| Crystal | Symmetry | Case | Method | Remark | Result |
|---|---|---|---|---|---|
| Ba4Au2AsP | #10 | neutral interstitial Cu atom (Cu_i), supercell size: 32 atoms | DD-RSH-CAM | doubtful: the k-mesh, or the interpolation on it, may be too coarse | total spin moment per cell 1 μ_B; highest spin magnetic moment among all atomic sites 0.054 μ_B |
| SiO2 | #182 | substitutional Au on the Si site (Au_Si), 1/12 substitution | optB88-vdW | - | total spin moment per cell 3 μ_B; highest spin magnetic moment among all atomic sites 1.056 μ_B |
| MnB2TiO6 | #148 | substitutional Al on the B site (Al_B), dopant: Al, 7.14% | DFT-LDA | - | total spin moment per cell 35 μ_B; highest spin magnetic moment among all atomic sites 4.417 μ_B |
| Ca4IrO6 | R-3c | S substituting for O, 1 in 24 | DFT (PBEsol) | - | total spin moment per cell 4 μ_B; highest spin magnetic moment among all atomic sites 0.521 μ_B |
| Mg3HgZn4Te8 | #156 | substitutional Cu on the Zn site (Cu_Zn) (site 1 of 4), 1/12 substitution | r2SCAN+D3(BJ)-ATM | doubtful: the moment doesn't fit the electron count, so bands are partly filled on this k-mesh | total spin moment per cell 0.549 μ_B; highest spin magnetic moment among all atomic sites 0.097 μ_B |
| LaNiO6At | #149 | neutral La interstitial (La_i), supercell size: 27 atoms | LDA+U | - | total spin moment per cell 3 μ_B; highest spin magnetic moment among all atomic sites 0.867 μ_B |
| YGaAl2N4 | #6 | substitutional Pb on the Ga site (Pb_Ga), 1/4 substitution | r2SCAN+rVV10 | - | total spin moment per cell 1 μ_B; highest spin magnetic moment among all atomic sites 0.211 μ_B |
| CaLa2O4 | #227 | substitutional Cl on the O site (Cl_O), 1/16 substitution | DFT (PBEsol) | - | total spin moment per cell 1 μ_B; highest spin magnetic moment among all atomic sites 0.090 μ_B |
| K3NiO2 | P41212 | Ag substituting for Ni, 1 in 4 | AM05 | - | total spin moment per cell 3 μ_B; highest spin magnetic moment among all atomic sites 0.753 μ_B |
| AgIn5S4Se4 | #111 | neutral In vacancy (V_In) (next to 4 S), supercell size: 28 atoms | DFT-LDA | doubtful | total spin moment per cell 0.341 μ_B; highest spin magnetic moment among all atomic sites 0.114 μ_B |
| Cs2NaAsBr6 | #225 | neutral Br interstitial (Br_i), supercell size: 30 atoms | BEEF-vdW | - | total spin moment per cell 1 μ_B; highest spin magnetic moment among all atomic sites 0.409 μ_B |
| InGa6AlN8 | #216 | neutral N vacancy (V_N) (next to 3 Ga and 1 In), supercell size: 32 atoms | RS-DDH | doubtful | total spin moment per cell 0.500 μ_B; highest spin magnetic moment among all atomic sites 0.062 μ_B |
| LaYSiO5 | #7 | substitutional In on the Si site (In_Si) (site 1 of 2), 1/4 substitution | r2SCAN+rVV10 | - | total spin moment per cell 1 μ_B; highest spin magnetic moment among all atomic sites 0.551 μ_B |
| Ba2HfZrO6 | Fm-3m | neutral Hf interstitial, 40-atom cell | r2SCAN+rVV10 | doubtful: the moment doesn't fit the electron count, so bands are partly filled on this k-mesh | total spin moment per cell 2.667 μ_B; highest spin magnetic moment among all atomic sites 1.165 μ_B |
| Na2BaSiSe4 | #121 | neutral antisite Se on the Na sublattice (Se_Na), supercell size: 32 atoms | DFT (PBEsol) | - | total spin moment per cell 1 μ_B; highest spin magnetic moment among all atomic sites 0.424 μ_B |
| Ga4P3As | #160 | neutral Ga vacancy (V_Ga) (site 5 of 8), supercell size: 48 atoms | DFT (PBEsol) | doubtful | total spin moment per cell 0.117 μ_B; highest spin magnetic moment among all atomic sites 0.020 μ_B |
| SrGa2S4 | #66 | substitutional As on the S site (As_S) (site 1 of 2), 1/32 substitution | r2SCAN+D3(BJ)-ATM | - | total spin moment per cell 1 μ_B; highest spin magnetic moment among all atomic sites 0.409 μ_B |
| GaPSe4 | P-42c | Sn substituting for Ga, 1 in 4 | r2SCAN+D3(BJ) | - | total spin moment per cell 1 μ_B; highest spin magnetic moment among all atomic sites 0.153 μ_B |
| α-V2O5 | - | substitutional Te on the vanadium site (Te_V), 1/8 substitution | DFT (PBEsol) | doubtful | total spin moment per cell 0.498 μ_B; highest spin magnetic moment among all atomic sites 0.085 μ_B |
| chalcopyrite CuGaS2 | #122 | substitutional Ge on the S site (Ge_S), 1/16 substitution | DFT (PBEsol) | doubtful | total spin moment per cell 0.203 μ_B; highest spin magnetic moment among all atomic sites 0.040 μ_B |
| Sc4AgZnGa2 | R-3m | Ti substituting for Sc (8-fold site), 1 in 16 | HISS | doubtful | total spin moment per cell 2.44 μ_B |
| Cd4Se3Te | #156 | substitutional Bi on the Se site (Bi_Se) (site 1 of 6), 1/18 substitution | DFT (PBEsol) | doubtful | total spin moment per cell 0.337 μ_B; highest spin magnetic moment among all atomic sites 0.084 μ_B |
| Ga2Al5P7 | #44 | substitutional Ni on the Ga site (Ni_Ga), 1/4 substitution | r2SCAN+rVV10 | doubtful: the moment doesn't fit the electron count, so bands are partly filled on this k-mesh | total spin moment per cell 1.667 μ_B; highest spin magnetic moment among all atomic sites 0.920 μ_B |
| Sr3AsClBr2 | #123 | substitutional S on the Br site (S_Br), 1/8 substitution | DFT (PBEsol) | doubtful | total spin moment per cell 0.238 μ_B; highest spin magnetic moment among all atomic sites 0.017 μ_B |
| CsClF6 | #148 | neutral F interstitial (F_i), supercell size: 24 atoms | r2SCAN+D3(BJ)-ATM | - | total spin moment per cell 1 μ_B; highest spin magnetic moment among all atomic sites 0.499 μ_B |
| MgGa2SnN4 | Pm | neutral Mg-on-Sn antisite, 32-atom cell | r2SCAN meta-GGA | - | total spin moment per cell 1.964 μ_B; highest spin magnetic moment among all atomic sites 0.656 μ_B |
| CdSnPSb | #24 | substitutional vanadium on the Sn site, 1/8 substitution | r2SCAN meta-GGA | - | total spin moment per cell 1.001 μ_B; highest spin magnetic moment among all atomic sites 1.547 μ_B |
| beta-B3Si | - | substitutional Fe on the Si site (Fe_Si) (site 1 of 2), 1/8 substitution | r2SCAN+rVV10 | - | total spin moment per cell 2 μ_B; highest spin magnetic moment among all atomic sites 2.495 μ_B |
| NbNiSi2 | P4/nmm | neutral Si-on-Nb antisite, 32-atom cell | DFT-LDA | doubtful | total spin moment per cell 0.008 μ_B |
| rhombohedral BiAlO3 | R3c | Nb substituting for Bi, 1 in 8 | r2SCAN meta-GGA | - | total spin moment per cell 2 μ_B |
| Th3N4 | #166 | neutral N interstitial (N_i), supercell size: 28 atoms | r2SCAN meta-GGA | - | total spin moment per cell 1 μ_B; highest spin magnetic moment among all atomic sites 0.151 μ_B |
| TiC2O6 | P21/c | Bi substituting for Ti, 1 in 4 | EV93 | - | total spin moment per cell 1.001 μ_B; highest spin magnetic moment among all atomic sites 0.142 μ_B |